Computed values

| Crystal | System | Method | Remark | Quadrupole coupling C_Q of ¹⁷O [MHz] |
|---|---|---|---|---|
| low-density a-InGaZnO$_{4}$ (ρ = 5.53 g/cm³) | O atom (bonded to 1 In and 2 Ga; 3.21 Å from the defect) at interstitial H (charge -1; as H on metal; nearest metals In at 1.8 Å, In at 2.1 Å, Zn at 2.9 Å, In at 3.4 Å and In at 3.5 Å) | LAK on r2SCAN geometries | such values missed their lab check; a learned potential made the glass; usually not the lowest form at this charge | 5.29 |